slab model of the tetragonal HfO2 (101) surface (P42/nmc, free-standing, 5 cation layers), NH3 adsorbed on both surfaces at 3 per 45 Å² each, indexed to lattice parameters 3.6, 3.6 and 5.2 Å by r2SCAN+rVV10 (remark: not checked against measurements; it may have no barrier to the lower form; only metastable) → mean bond length of NH3 bound to 1 cation (at the surface) 2.38 Å, mean Bader charge of NH3 bound to 1 cation (at the surface) 0.03 e, mean bond length of O bound to 2 cations (at the surface) 2.04 Å, mean Bader charge of O bound to 2 cations (at the surface) -1.30 e, mean bond length of O bound to 3 cations (at the surface) 2.11 Å, mean Bader charge of O bound to 3 cations (at the surface) -1.33 e